Computed values

When a neutral At vacancy (next to 3 K and 3 Rb) in Rb2KAt3 (P-3m1) (24-atom cell) is calculated with hybrid DFT (HSE06) (remark: doubtful: the k-mesh, or the interpolation on it, may be too coarse), the total magnetic moment per cell is 0.500 μ_B and the maximum spin magnetic moment on a single atom is 0.007 μ_B. When a sheet of WMoSSe3 (P2/m) (1 layer) is calculated with MS1, the computed min. direct gap is 1.634 eV. When ordered Cd$_{0.8}$Hg$_{0.2}$S$_{0.6}$Se$_{0.4}$ (R3m, no. 160) is calculated with PET-MAD-S 1.6 (machine-learned potential), the enthalpy of formation is -0.68 eV/atom. We ran BLYP on ordered CdTe$_{0.5}$Se$_{0.5}$ (P$\bar{4}$m2, no. 115) (remark: doubtful: the gap is so narrow that the bands may be inverted) and found that its conduction-band effective mass is 0.03 m₀. We ran DFT (LDA) on V3CrAl2C2 (P3m1) (remark: doubtful: it includes the strain energy of another functional's geometry) and found that its enthalpy of formation is -0.49 eV/atom. When the neutral Ir$_{\mathrm{Ta}}$ defect in TaNb$_{2}$Ir (P4$_{2}$/mmc, no. 131) (relative to the pure elements, supercell of 32 atoms) is calculated with PET-OMat-S (machine-learned potential), the defect formation enthalpy ΔH$_{f}$ is -0.04 eV. When the Se$_{\mathrm{P}}$ defect in palladium triphosphide (Im$\bar{3}$, no. 204) (1 out of 24) is calculated with SevenNet-0 (machine-learned potential), the energy of substitution is 0.38 eV. When a neutral Sr interstitial in BaSrMg4 (F-43m) (24-atom cell) is calculated with hybrid DFT (HSE06), the average DOS within approximately ±0.4 eV of the Fermi level is 0.649 states/eV per atom. We ran PBEsol+DMFT on the (100) surface plane of TiMo$_{8}$ (C2/m, no. 12) (film 6.0 angstroms in thickness) and found that its maximum long-time d-shell magnetic moment in the paramagnetic phase is 0.191 μ_B, its highest instantaneous on-site magnetic moment of the d electrons is 1.868 μ_B and its mass enhancement factor is 1.142. When ordered Cs$_{0.5}$RbKLi$_{0.5}$Bi (R$\bar{3}$m, no. 166) is calculated with MACE-MPA-0 (machine-learned potential), the volume per atom is 43.0 Å3/atom. When the Zr$_{\mathrm{Ti}}$ defect in TiV$_{5}$ (C2/m, no. 12) (1 out of 4) is calculated with DFT (r2SCAN), the energy of substitution is 0.59 eV. When 1T-hafnium(IV) selenide is calculated with HSEsol, the computed band-gap energy is 1.07 eV. Measurements on it find a band gap of 1.13 eV (n-type). We ran DFT (r2SCAN) on the (110) surface plane of WRh$_{3}$Al$_{2}$ (P4/mmm, no. 123) (film 12.1 angstroms in thickness) and found that its average DOS within approximately ±0.2 eV of the Fermi level is 0.388 states/eV per atom. When MgBe$_{7}$C$_{4}$ (P$\bar{4}$3m, no. 215) is calculated with PET-MAD-S 1.6 (machine-learned potential), the isotropic aggregate V$_{S}$ is 7.414 km s⁻¹ and the Debye temperature from elastic constants is 1240 K. We ran r²SCAN+D3(BJ)-ATM on the (010) surface plane of NaBi$_{2}$NbO$_{6}$ (P2$_{1}$/c, no. 14) (film 12.1 angstroms in thickness) and found that its surface energy γ is 0.73 J/m². We ran r²SCAN+rVV10 on the (100) surface plane of WRuO$_{4}$ (Cmmm, no. 65) (film 10.2 angstroms in thickness) and found that its average DOS within approximately ±0.2 eV of the Fermi level is 0.597 states/eV per atom. We ran WC on the (110) surface plane of Ni$_{2}$CuAl (Pmmm, no. 47) (film 10.3 angstroms in thickness) and found that its WF is 4.94 eV. When the (001) surface plane of CaMnF$_{6}$ (Fm$\bar{3}$m, no. 225) (film 8.1 angstroms in thickness) is calculated with DFT (r2SCAN), the magnetic moment is 0.38 Bohr magnetons per atom. We ran DFT (r2SCAN) on the (110) surface plane of ZnAl$_{3}$ (P4/mmm, no. 123) (film 4.0 angstroms in thickness) and found that its WF is 4.39 eV. When HfCrRuAl (F$\bar{4}$3m, no. 216) is calculated with CAM-B3LYP, the computed widest band gap in the vicinity of the Fermi level is 2.799 eV, the computed ε(lowest unoccupied) − ε(highest occupied) is 2.799 eV and the maximum spin magnetic moment on a single atom is 3.488 μ_B. When the In$_{\mathrm{Ga}}$ defect in SrAu$_{2}$ZnGa (I$\bar{4}$m2, no. 119) (1 out of 5) is calculated with WC, the average DOS within approximately ±0.4 eV of the Fermi level is 0.464 states/eV per atom. When the (100) surface of Ir3Zn7 (C2/m) (20.0 Å film) is calculated with MACE-MPA-0 (machine-learned potential), the surface energy γ is 1.51 J/m². We ran SCAN on the (11-20) surface of Cd2HgS3 (P3m1) (8.3 Å film) and found that its E$_{vac}$ − E$_{CBM}$ is 4.52 eV. We ran DFT (r2SCAN) on NbVMo$_{3}$ (Cmcm, no. 63) and found that its average DOS within approximately ±0.2 eV of the Fermi level is 0.535 states/eV per atom. We ran PET-MAD-S 1.6 (machine-learned potential) on Pb$_{2}$SnS$_{3}$ (Pmmn, no. 59) and found that its volume per atom is 26.6 Å3/atom. We ran rVV10 on a neutral Se vacancy (site 3 of 3) in HfPt4S4Se6 (C2/m) (30-atom cell) and found that its average DOS within approximately ±0.4 eV of the Fermi level is 0.257 states/eV per atom. When LaYRh$_{4}$Si$_{4}$ (P4/mmm, no. 123) is calculated with DFT (PBEsol), the average DOS within approximately ±0.4 eV of the Fermi level is 0.465 states/eV per atom. When the (10$\bar{1}$0) surface plane of NbCo (P6$_{3}$/mmc, no. 194) (film 4.3 angstroms in thickness) is calculated with PBEsol+SOC, the surface energy γ is 2.98 J/m². We ran DFT (PBEsol) on the neutral V$_{\mathrm{Tl}}$ defect in NaTlS$_{3}$ (Cm, no. 8) (relative to the pure elements, supercell of 30 atoms) and found that its defect formation enthalpy ΔH$_{f}$ is 1.15 eV. We ran r²SCAN+rVV10 on the (10$\bar{1}$0) surface plane of PbAl$_{2}$ZrO$_{6}$ (P$\bar{3}$m1, no. 164) (film 6.0 angstroms in thickness) and found that its E$_{vac}$ − E$_{CBM}$ is 3.06 eV. We ran DD-RSH-CAM on the neutral V$_{\mathrm{Cl}}$ defect (site 2 of 2) in RbYTl$_{2}$Cl$_{6}$ (R3, no. 146) (supercell of 30 atoms) and found that its computed widest band gap in the vicinity of the Fermi level is 4.101 eV, its computed ε(lowest unoccupied) − ε(highest occupied) is 1.784 eV, its total magnetic moment per cell is 1 μ_B and its maximum spin magnetic moment on a single atom is 0.214 μ_B. When ordered Cd$_{0.75}$Hg$_{0.25}$S$_{0.25}$Se$_{0.75}$ (Amm2, no. 38) is calculated with DFT (PBEsol), the shear modulus (VRH average) is 15.56 GPa, the E$_{VRH}$ is 42.63 GPa, the ω$_{max}$(Γ) of the simulation cell is 261.4 cm^-1, the mixing energy relative to Cd$_{4}$SSe$_{3}$ and Hg$_{4}$SSe$_{3}$ in the Amm2 structure is 5.686 meV/atom, the Poisson's ratio from the Hill-averaged bulk and shear moduli is 0.370 and the longitudinal wave speed c$_{L}$ in a polycrystal is 3.509 km s⁻¹.